DFT results

formula; functional; remark; adatom binding energy relative to the free atom (negative = bound) [eV]
a single V adatom on monolayer WSe2; GGA-PBEsol; "the same calculation in r2SCAN+rVV10 missed its lab check on metal adatoms; a closer site of lower spin may have been missed"; -2.053
a single In adatom on Ir(111); r2SCAN+rVV10; this method missed its lab check on metal adatoms; -3.669
single bismuth adatom on a bare RuAl(110) surface; rev-vdW-DF2; the same calculation in r2SCAN+rVV10 missed its lab check on metal adatoms; -3.966
single Si atom adsorbed on Hf(0001); r2SCAN+rVV10; "not checked against measurements; the slab's magnetism may be an artefact"; -5.254